| formula | system | theory | remark | Al-I bond length in the transition state (breaking bond) [Å] | magnitude of the TS imaginary frequency with the slab atoms held fixed [cm^-1] | net charge on the adsorbate at the saddle point (Bader partitioning) [e] | ZPVE correction to the forward barrier height [eV] |
|---|---|---|---|---|---|---|---|
| the reaction AlI* → Al* + I* on Al-terminated Al3Ta(110) precovered with 17.2 Al per nm² | 1.4 nm² cell | rev-vdW-DF2 | the surface itself rearranges | 3.46 | 63 | -0.50 | -0.02 |